Task: estimate the r2SCAN+rVV10 result for amorphous Si91H9 at 2.272 g/cm³ (remark: a learned potential made the glass).
Answer: pressure in the simulation cell 0.7 GPa

Task: estimate the r2SCAN+rVV10 result for amorphous C95Si5 at 2.289 g/cm³ (remark: a learned potential made the glass).
Answer: pressure in the simulation cell 2.8 GPa

Q: What does r2SCAN+rVV10 give for amorphous Si–C (53 at.% Si and 47 at.% C, mass density 2.259 g cm⁻³) (remark: a learned potential made the glass)?
A: The pressure in the simulation cell is -9.6 GPa.

Task: estimate the r2SCAN+rVV10 result for amorphous Si–N (51.2 at.% Si and 48.8 at.% N, mass density 3.1 g cm⁻³) (remark: a learned potential made the glass).
Answer: pressure in the simulation cell 4.9 GPa

Q: What does r2SCAN+rVV10 give for amorphous C53B47 at 2.710 g/cm³ (remark: a learned potential made the glass)?
A: The pressure in the simulation cell is 8.6 GPa.

Task: estimate the r2SCAN+rVV10 result for amorphous C-Si-H (36 at.% Si and 12 at.% H, balance C, mass density 2.365 g cm⁻³) (remark: a learned potential made the glass).
Answer: pressure in the simulation cell -5.8 GPa

Task: estimate the r2SCAN+rVV10 result for amorphous Si-C-H (14 at.% C and 13 at.% H, balance Si, mass density 2.281 g cm⁻³) (remark: a learned potential made the glass).
Answer: pressure in the simulation cell -1.4 GPa

Task: estimate the r2SCAN+rVV10 result for amorphous H46Si30N14O10 at 1.978 g/cm³ (remark: a learned potential made the glass).
Answer: pressure in the simulation cell 3.6 GPa

Q: What does r2SCAN+rVV10 give for amorphous Si–C–N (26 at.% Si, 61 at.% C and 13 at.% N, mass density 2.732 g cm⁻³) (remark: a learned potential made the glass)?
A: The pressure in the simulation cell is 1.5 GPa.

Task: estimate the r2SCAN+rVV10 result for amorphous Si89B11 at 2.244 g/cm³ (remark: a learned potential made the glass).
Answer: pressure in the simulation cell -2.0 GPa

Task: estimate the r2SCAN+rVV10 result for amorphous C58H42 at 1.944 g/cm³ (remark: a learned potential made the glass; the glass is under strong stress).
Answer: pressure in the simulation cell 11.2 GPa

Q: What does r2SCAN+rVV10 give for amorphous Si-N-H (34 at.% N and 16 at.% H, balance Si, mass density 2.310 g cm⁻³) (remark: a learned potential made the glass)?
A: The pressure in the simulation cell is -1.6 GPa.

Task: estimate the r2SCAN+rVV10 result for amorphous Si–C (34 at.% Si and 66 at.% C, mass density 2.610 g cm⁻³) (remark: a learned potential made the glass).
Answer: pressure in the simulation cell -0.4 GPa

Task: estimate the r2SCAN+rVV10 result for amorphous Si0.26C0.53N0.14O0.07 (mass density 2.955 g cm⁻³) (remark: a learned potential made the glass).
Answer: pressure in the simulation cell 8.6 GPa

Q: What does r2SCAN+rVV10 give for amorphous Si-B-H-C (18 at.% B, 15 at.% H and 5 at.% C, balance Si, mass density 2.402 g cm⁻³) (remark: a learned potential made the glass)?
A: The pressure in the simulation cell is 3.6 GPa.

Q: What does r2SCAN+rVV10 give for amorphous Si-H (42 at.% H, balance Si, mass density 1.881 g cm⁻³) (remark: a learned potential made the glass)?
A: The pressure in the simulation cell is 2.7 GPa.

Q: What does r2SCAN+rVV10 give for amorphous H35C27B20N18 at 2.820 g/cm³ (remark: a learned potential made the glass; the glass is under strong stress)?
A: The pressure in the simulation cell is 45.0 GPa.

Q: What does r2SCAN+rVV10 give for amorphous C-Si-H (31 at.% Si and 26 at.% H, balance C, mass density 2.373 g cm⁻³) (remark: a learned potential made the glass)?
A: The pressure in the simulation cell is -1.1 GPa.

Task: estimate the r2SCAN+rVV10 result for amorphous Si-N-H (16 at.% N and 15 at.% H, balance Si, mass density 2.211 g cm⁻³) (remark: a learned potential made the glass).
Answer: pressure in the simulation cell -1.0 GPa

Q: What does r2SCAN+rVV10 give for amorphous Si49C40N11 at 2.800 g/cm³ (remark: a learned potential made the glass)?
A: The pressure in the simulation cell is -8.6 GPa.

Q: What does r2SCAN+rVV10 give for amorphous C-H (43 at.% H, balance C, mass density 1.752 g cm⁻³) (remark: a learned potential made the glass)?
A: The pressure in the simulation cell is 5.9 GPa.

Q: What does r2SCAN+rVV10 give for amorphous Si-C-H (7 at.% C and 5 at.% H, balance Si, mass density 2.243 g cm⁻³) (remark: a learned potential made the glass)?
A: The pressure in the simulation cell is -1.0 GPa.

Task: estimate the r2SCAN+rVV10 result for amorphous B0.76N0.24 (mass density 2.393 g cm⁻³) (remark: a learned potential made the glass).
Answer: pressure in the simulation cell -4.4 GPa

Q: What does r2SCAN+rVV10 give for amorphous BH (atomic ratio B:H = 75:25, mass density 1.286 g cm⁻³) (remark: a learned potential made the glass)?
A: The pressure in the simulation cell is -2.0 GPa.